Calculations on monoclinic Sc$_{2}$Hf$_{3}$TiN$_{6}$ (space group C2/m) with r²SCAN yield a reflectance (450 nm) of 13 %, a reflectance (550 nm) of 74 %, a reflectance (633 nm) of 82 % and a reflectance (650 nm) of 83 %.

With r²SCAN, we obtain for tetragonal Ba$_{4}$AuIn$_{2}$ (space group I4/mmm) a reflectance (450 nm) of 48 %, a reflectance (550 nm) of 47 %, a reflectance (633 nm) of 55 % and a reflectance (650 nm) of 56 %.

Calculations on Ti2IrPdAl2 (space group P-6m2) with r²SCAN yield a reflectance (450 nm) of 55 %, a reflectance (550 nm) of 57 %, a reflectance (633 nm) of 58 % and a reflectance (650 nm) of 58 %.

Calculations on La2Cu2Ag (space group Cmmm) with r²SCAN yield a reflectance (450 nm) of 40 %, a reflectance (550 nm) of 55 %, a reflectance (633 nm) of 67 % and a reflectance (650 nm) of 69 %.

Calculations on tetragonal Pd$_{5}$AlP (space group P4/mmm) with r²SCAN yield a reflectance (450 nm) of 62 %, a reflectance (550 nm) of 65 %, a reflectance (633 nm) of 62 % and a reflectance (650 nm) of 62 %.

With r²SCAN, we obtain for orthorhombic Hf$_{3}$ZrCo (space group Cmmm) a reflectance (450 nm) of 53 %, a reflectance (550 nm) of 53 %, a reflectance (633 nm) of 55 % and a reflectance (650 nm) of 55 %.

Calculations on Y5RuPd2 (space group Pbam) with r²SCAN yield a reflectance (450 nm) of 47 %, a reflectance (550 nm) of 46 %, a reflectance (633 nm) of 49 % and a reflectance (650 nm) of 51 %.

With r²SCAN, we obtain for CaAlGe (space group P-6m2) a reflectance (450 nm) of 44 %, a reflectance (550 nm) of 41 %, a reflectance (633 nm) of 32 % and a reflectance (650 nm) of 31 %.